| Crystal | System | Method | Remark | Result |
|---|---|---|---|---|
| zincblende zinc(II) sulfide | point defect P_S, charge -1, atom: Zn with 1 P at 2.26 Å and 3 S at 2.37 to 2.38 Å, 2.3 Å from the defect | HSE06 ΔSCF on r2SCAN geometries | such values missed their lab check, which had only other elements | core-level Zn 2p binding-energy shift (relative to the perfect crystal) -0.94 eV |
| amorphous Ga-Zn mixed oxide with a molar Ga-to-Zn ratio of 1:5 | Zn atom (neighbours O at 1.90, 1.92, 1.92 and 2.03 Å; nearest metal Zn at 2.88 Å; 2.3 Å from the defect) at interstitial H (charge +1; as a hydroxyl; nearest metals Zn at 2.3 Å, Zn at 2.3 Å, Zn at 2.4 Å, Zn at 2.6 Å and Zn at 2.9 Å) | HSE06 ΔSCF on r2SCAN geometries | not checked against measurements; a learned potential made the glass; without the cell's charged background, about 0.2 eV higher per unit of positive charge | core-level Zn 2p binding-energy shift (relative to its element's mean in the defect-free film) -0.23 eV |
| amorphous In-Zn mixed oxide with a molar In-to-Zn ratio of 1:5 | Zn atom (neighbours O at 1.87, 1.92, 2.11 and 2.17 Å; nearest metal Zn at 3.07 Å; 2.75 Å from the defect) at interstitial H (charge +1; as a hydroxyl; nearest metals Zn at 2.3 Å, Zn at 2.4 Å, Zn at 2.8 Å, Zn at 2.8 Å and Zn at 2.8 Å) | HSE06 ΔSCF on r2SCAN geometries | not checked against measurements; a learned potential made the glass; without the cell's charged background, about 0.2 eV higher per unit of positive charge | core-level Zn 2p binding-energy shift (relative to its element's mean in the defect-free film) 0.52 eV |
| amorphous In-Zn mixed oxide with a molar In-to-Zn ratio of 1:3 | Zn atom (with a share of the trapped electrons; neighbours O at 2.03 and 2.10 Å; H at 1.58 Å; nearest metal Zn at 2.66 Å; 1.28 Å from the defect) at an O vacancy holding one H (charge -1; as H on metal; the missing O was bonded to 1 In and 3 Zn; nearest metals Zn at 1.3 Å, In at 2.0 Å, Zn at 2.1 Å, Zn at 2.3 Å and Zn at 3.1 Å) | HSE06 ΔSCF on r2SCAN geometries | not checked against measurements; a learned potential made the glass; it may ionize in a larger cell; metals trap two of the electrons, and in HSE06 such forms are almost never as stable as charge +1; without the cell's charged background, about 0.2 eV higher per unit of positive charge | core-level Zn 2p binding-energy shift (relative to its element's mean in the defect-free film) 0.41 eV |
| amorphous Ga-Zn mixed oxide with a molar Ga-to-Zn ratio of 1:2 | Zn atom (neighbours O at 1.90, 1.96 and 2.05 Å; H at 1.68 Å; nearest metal Zn at 2.79 Å; 1.68 Å from the defect) at an O vacancy holding two H (charge +2; as one H on metal and a hydroxyl; the missing O was bonded to 4 Zn; nearest metals Zn at 1.8 Å, Zn at 1.9 Å, Zn at 2.1 Å, Zn at 2.4 Å and Zn at 3.4 Å) | HSE06 ΔSCF on r2SCAN geometries | not checked against measurements; a learned potential made the glass; without the cell's charged background, about 0.2 eV higher per unit of positive charge | core-level Zn 2p binding-energy shift (relative to its element's mean in the defect-free film) 0.47 eV |
| amorphous In-Ga-Zn oxide (In:Ga:Zn = 1:3:6) | Zn atom (neighbours O at 1.88, 1.93 and 1.99 Å; nearest metal Zn at 2.73 Å; 3.28 Å from the defect) at an O vacancy (charge +2; the missing O was bonded to 2 Ga and 1 Zn; nearest metals Ga at 1.8 Å, Zn at 1.9 Å, Ga at 2.7 Å, In at 3.1 Å and Zn at 3.1 Å) | HSE06 ΔSCF on r2SCAN geometries | not checked against measurements; a learned potential made the glass; without the cell's charged background, about 0.2 eV higher per unit of positive charge | core-level Zn 2p binding-energy shift (relative to its element's mean in the defect-free film) 1.03 eV |
| amorphous In-Zn mixed oxide with a molar In-to-Zn ratio of 1:2 | nearest metal to an H on metal at an O vacancy holding one H (charge -1; with two electrons trapped on metals) | r2SCAN ΔSCF | not checked against measurements; a learned potential made the glass; without the cell's charged background, about 0.2 eV higher per unit of positive charge; most sites may ionize in a larger cell; some sites include a lasting rearrangement of the glass; most sites are probably less stable than at charge +1 | core-level Zn 2p binding-energy shift (relative to its element's mean in the defect-free film, mean over 23 sites where that is Zn) 0.13 eV; core-level Zn 2p binding-energy shift (relative to its element's mean in the defect-free film, lowest of 23 sites where that is Zn) -0.33 eV; core-level Zn 2p binding-energy shift (relative to its element's mean in the defect-free film, highest of 23 sites where that is Zn) 0.45 eV; core-level Zn 2p binding-energy shift (relative to its element's mean in the defect-free film, mean over the 17 sites where it's bonded to 3 O and 1 H) 0.20 eV; core-level Zn 2p binding-energy shift (relative to its element's mean in the defect-free film, mean over the 6 sites where it's bonded to 4 O and 1 H) -0.04 eV |
| a-In–Ga–Zn–O with cation ratio In:Ga:Zn = 2:1:2 | Zn atom (neighbours O at 1.87, 1.94, 1.99 and 2.23 Å; nearest metal Zn at 2.62 Å), defect-free, quenched sample 5 | r2SCAN ΔSCF | not checked against measurements; a learned potential made the glass | core-level Zn 2p binding-energy shift (relative to its element's mean in the defect-free film) 0.27 eV |